Within r2SCAN+rVV10, a surface Si atom (bonded to 3 Co and 2 Si, and to Ta of the adsorbate; 0.1 Å above the adsorbate-free surface's top heavy atom) beside reacted Ta(NMe2)5 (split into C8H24N4Ta (on Co and Si) and C2H6N (on Si)) on clean Si-Co-Si trilayer-terminated CoSi₂(111) (coverage 0.91 per nm²) (remark: other products may be lower) is found to have a shortest bond length Si-Co of 2.24 Å, a longest bond length Si-Co of 2.27 Å, a shortest bond length Si-Si of 2.50 Å, a longest bond length Si-Si of 2.60 Å and a bond length Si-Ta (to the adsorbate) of 3.01 Å.